DFT results

Formula & System & Functional & Remark & Result \\
\hline
arsenic on the gallium site near the Al2O3/arsenic-terminated In0.5Ga0.5As(001) interface & depth 5.4 Å in In0.5Ga0.5As from interface 2, the lower (001) In0.5Ga0.5As face, As-terminated, in contact with Al2O3, bonded to 4 As & HSE06 hybrid DFT & one site in one model; this method missed its lab check & effective correlation energy U_eff at charge state +1 0.24 eV; effective correlation energy U_eff at charge state 0 0.81 eV \\
amorphous oxide of Ga and Zn in the atomic ratio 2:1 & Zn atom (bonded to 4 O; 2.98 Å from the defect) at interstitial H (charge -1; as H on metal; nearest metals Ga at 1.6 Å, Zn at 1.8 Å, Zn at 3.0 Å, Ga at 3.4 Å and Ga at 3.4 Å) & HSE06 on r2SCAN geometries & such values missed their lab check; a learned potential made the glass; usually not the lowest form at this charge & ⁶⁷Zn C_Q 19.6 MHz \\
Mn at the Σ13 (510) symmetric tilt boundary with a [001] tilt axis in bcc molybdenum & solute in place of Mo, solute density per area 3.95 nm⁻² & DFT (PBEsol) & the functionals differ on the solute's moment & local magnetic moment on the Mn solute 0.00 Bohr magnetons \\
amorphous oxide of In and Zn in the atomic ratio 5:1 & O atom (bonded to 2 In and 2 Zn; 2.61 Å from the defect) at an O vacancy (charge +2; the missing O was bonded to 2 In and 1 Zn; nearest metals Zn at 2.3 Å, In at 2.3 Å, In at 2.5 Å, Zn at 3.0 Å and Zn at 3.1 Å) & r2SCAN meta-GGA & not checked against measurements; a learned potential made the glass; without the cell's charged background, about 0.2 eV higher per unit of positive charge; with the core hole its sign may differ & O 1s binding energy shift in the initial-state approximation, relative to the O mean in the pristine film -0.07 eV; change in the atom's initial-state O 1s binding energy on introducing the defect 0.40 eV \\
bare (10-10)-oriented β-Si3N4 surface & surface N atom (bonded to 2 Si, and to Zr of the adsorbate; level with the adsorbate-free surface's top heavy atom; one of 2 alike) beside reacted ZrCl4 (split into Cl2Zr (on N and Si) and 2 × Cl (on Si)), surface concentration Γ = 0.76 nm⁻² & HSE06 ΔSCF on r2SCAN+rVV10 geometries & its lab check passed, but had no case like this; other products may be lower & N 1s binding energy (referenced to the vacuum level of the adsorbate-free surface, calibrated to one measured line) 403.26 eV; N 1s binding energy shift relative to the substrate peak -0.33 eV \\
free-standing 6-cation-layer film of hexagonal P-3m1 La2O3 with (01-11) faces & planes indexed in a 3.9 × 3.9 × 6.1 Å lattice, (2×1) surface mesh, loading of 8 H2O/55 Å² on each face & r2SCAN on r2SCAN+rVV10 geometries & not checked against measurements & energy with respect to hexagonal bulk (P-3m1) and isolated H2O molecules at 0 K -404.2 meV per cation \\
clean Cu(111) & surface Cu atom (bonded to 9 Cu, and to W of the adsorbate; 0.1 Å above the adsorbate-free surface's top heavy atom; one of 3 alike) beside the adsorbed product of the step WCl4* → WCl3* + Cl* (earlier: WCl5 dissociates at its bond to Cl), surface concentration Γ = 1.14 nm⁻² & r2SCAN ΔSCF on r2SCAN+rVV10 geometries & its lab check passed, but had no case like this; the product may have lower forms & Cu 2p3/2 binding energy (referenced to the Fermi level, calibrated to one measured line) 932.59 eV; Cu 2p3/2 binding energy shift relative to the substrate peak -0.21 eV; initial-state term of ΔE_B(Cu 2p3/2) relative to the substrate line -0.30 eV; ΔBE_final(Cu 2p3/2) vs. substrate peak 0.09 eV \\
O vacancy near the interface of SiO2 on relaxed Si0.25Ge0.75(001) & 1.6 Å from interface 2 in a-SiO2, coordinated by 2 Si & HSE06 hybrid DFT & one site in one model; one charge is only metastable; this method missed its lab check; includes rebonding & mass-weighted distortion ΔQ (+2/0) 18.3 amu^½ Å \\
amorphous In-Ga-Zn oxide (In:Ga:Zn = 2:3:1) & Ga atom (neighbours O at 1.85, 1.87, 2.15 and 2.16 Å; H at 1.58 Å; nearest metal In at 3.29 Å; 1.58 Å from the defect) at an O vacancy holding two H (charge +2; as one H on metal and a hydroxyl; the missing O was bonded to 2 In and 2 Ga; nearest metals Ga at 1.9 Å, Ga at 2.4 Å, In at 2.5 Å, In at 3.0 Å and In at 3.4 Å) & r2SCAN ΔSCF & not checked against measurements; a learned potential made the glass; without the cell's charged background, about 0.2 eV higher per unit of positive charge & ΔE_B(Ga 2p) with respect to the pristine-film Ga average 0.15 eV \\
non-crystalline In–Ga–Zn oxide with [In]:[Ga]:[Zn] = 2:1:3 & Zn atom (bonded to 4 O; 3.87 Å from the defect) at an O vacancy (charge 0; the missing O was bonded to 2 In and 2 Zn; nearest metals Zn at 1.4 Å, In at 1.8 Å, Zn at 1.9 Å, In at 2.5 Å and In at 3.5 Å) & LAK on r2SCAN geometries & such values missed their lab check; a learned potential made the glass & ⁶⁷Zn C_Q 25.0 MHz \\
wurtzite GaN co-doped with Li (4.17% of cation sites) and Si (8.33% of cation sites) & no applied stress, one quasirandom Ga42Si4Li2N48 supercell, single-domain homogeneous reversal by way of the h-BN-type structure & r2SCAN meta-GGA & not checked against measurements & ferroelectric switching barrier 474.2 meV per formula unit; end-point energy difference of the switching path (final minus initial) at fixed dopant arrangement -2.3 meV per formula unit; P_s along c (ΔP/2) 134.9 μC cm⁻² \\
Si diffusion along the Σ17 (530)[001] symmetric tilt grain boundary in bcc W & - & RPBE & the same calculation in r2SCAN missed its lab check & E_seg relative to the most stable bulk W site (negative = bound) -1.17 eV \\